dissociation of adsorbed HCOOH into adsorbed HCOO and H on Mo(110) with 2.3 preadsorbed Cp ligands per nm², supercell area of 1.75 nm²; r²SCAN+rVV10//rev-vdW-DF2 (remark: the same calculation in rev-vdW-DF2 missed its lab check on clean surfaces' barriers; any barrier to entering the layer is left out); apparent activation energy relative to the gas-phase reactant: -1.43 eV